Simulation summary

Task: estimate the r2SCAN+rVV10 result for La2 O1 Sn1 [P4/nmm].
Answer: surface energy γ of the lowest-energy face in its most stable termination 0.61 J/m² and WF of the most easily formed facet in its most stable termination 3.40 eV

Q: What does HSEsol give for Cu15 Li1 O1 Se24 Sn8 Te7 Zn8 [P1]?
A: The cell volume per atom is 24 Å³ per atom.

Q: What does DFT (r2SCAN) give for V_{O}^0 in La4 O19 Pt6 [P-3m1] (O-rich)?
A: The defect formation energy is 1.8 eV.

Task: estimate the DFT (r2SCAN) result for the (0001) surface of Ti2Ta2C2Sb [P63/mmc].
Answer: E_vac − E_F 5.2 eV

Q: What does DFT (r2SCAN) give for the (13-3) facet of Mg3 S1 Se2 [Cc]?
A: The surface energy per unit area is 0.6 J/m².

Q: What does r2SCAN+rVV10 give for Ag2 Be1 Si1 Te4 [I-4]?
A: The elastic shear modulus is 20 GPa and the E-modulus is 52 GPa.

Q: What does DFT (r2SCAN) give for the (115) facet of Ag1 Ga2 Zr7 [P4/mmm]?
A: The surface energy per unit area is 1.7 J/m².

Task: estimate the DFT (r2SCAN) result for NiFe8Te8 [Cmm2].
Answer: theoretical density 6.41 g/cm³, ΔE vs. competing phases 30 meV per atom, cohesive energy of the solid 3.65 eV/atom and electronic density of states at the Fermi level N(E_F) 0.31 per eV per atom

Task: estimate the r2SCAN+rVV10 result for Ba2PtH4 [Pmmn].
Answer: net magnetic moment μ 0.0 μB per atom

Task: estimate the DFT (r2SCAN) result for La3O3(O2)2 [Cm].
Answer: theoretical density 5.47 g/cm³, ΔE vs. competing phases 96 meV per atom and cohesive energy of the solid 5.90 eV/atom

Q: What does DFT (r2SCAN) give for the (20-21) facet of B1 Ir1 [P-6m2]?
A: The surface energy per unit area is 2.1 J/m².

Task: estimate the DFT (r2SCAN) result for TbFeSi2 [P21/m] (remark: 4f levels left out).
Answer: calculated bandgap energy 0.0 eV

Task: estimate the DD-r2SCANH with spin-orbit coupling result for rhombohedral MoS2.
Answer: E_g^dir − E_g (DD-r2SCANH) 0.69 eV

Task: estimate the DFT (r2SCAN) result for Ba3 Pd4 [Immm].
Answer: net magnetic moment μ 0.0 μB per atom

Q: What does r2SCAN+rVV10 give for Ag1 O13 Ta3 V2 [Cm]?
A: The cell volume per atom is 15 Å³ per atom.

Q: What does r2SCANh give for Ag47 S24 Tl1 [Pm]?
A: The cell volume per atom is 21 Å³ per atom.

Q: What does HSE06+TS (on r2SCAN+rVV10's structures) give for Sb2 Sn3 Te3 [R3m] (scheme: MBD-FI, parts: layers)?
A: The HSE06 exfoliation energy E_exf with TS dispersion correction is 38.7 meV Å⁻².

Q: What does DFT (r2SCAN) give for the (0001) facet of C5 Ti1 W4 [R-3m]?
A: The surface energy per unit area is 4.3 J/m².

Task: estimate the DFT (r2SCAN) result for the (111) facet of Ba3 O4 Zn1 [Pmm2].
Answer: surface energy per unit area 0.6 J/m²

Q: What does DFT (r2SCAN) give for Li3 Ta1 Te4 [I-43m]?
A: The formation energy from the elements is -0.8 eV/atom.

Task: estimate the DFT (r2SCAN) result for the (102) facet of B2 Ta1 W1 [Pmc21].
Answer: surface energy per unit area 2.7 J/m²

Q: What does DFT (r2SCAN) give for the (001) facet of Cu3 O4 Sr1 [Cmmm]?
A: The ionization energy is 2.2 eV.

Task: estimate the DFT (r2SCAN) result for the (0001) surface of Ti5Si3 [P63/mcm] (remark: on the Ti side of (0001), next to Ti).
Answer: dissociation barrier of adsorbed H2O (r2SCAN) 0.22 eV, H2O dissociated-state energy with the fragments next to each other (r2SCAN meta-GGA) -2.67 eV and energy of the H2O dissociation transition state with the r2SCAN functional -0.77 eV

Q: What does HSE06+D3 give for Ca2 Cd5 Cl2 H2 Hg5 O12 [P21/m]?
A: The cell volume per atom is 16 Å³ per atom.

Q: What does r2SCAN, over all directions give for realgar (As4S4) [P21/c]?
A: The electron effective mass is 0.97 m_0.

Q: What does derived from HSE06, and from the study of a defect (r2SCAN, against HSE06's band edges, with one trapped carrier's self-interaction removed) give for F_{O} in K2 O2 Pb1 [P-1]?
A: The formation energy of the donor in its ionized state for E_F at the bottom of the conduction band is 2.05 eV.

Task: estimate the revTPSS result for B2 NiGa [Pm-3m].
Answer: theoretical density 9.04 g/cm³ and electronic density of states at the Fermi level N(E_F) 0.41 per eV per atom

Task: estimate the r2SCAN+rVV10 result for Cl1 O1 Sb1 [Pnma].
Answer: E_ST (hole) 0.34 eV and STH level depth 1.30 eV

Task: estimate the r2SCAN+rVV10 result for CdGe11Se12 [Pmc21].
Answer: formation energy from the elements -0.3 eV/atom

Task: estimate the DFT (r2SCAN) result for Cu14 Li4 Pt21 [C2/m].
Answer: net magnetic moment μ 0.0 μB per atom

Q: What does DFT (r2SCAN) give for Mo1 Sb1 Ti1 [I4/mmm]?
A: The formation energy from the elements is -0.1 eV/atom.

Q: What does DFT (r2SCAN) give for O2 Pt1 Rh1 [R-3m]?
A: The cell volume per atom is 12 Å³ per atom.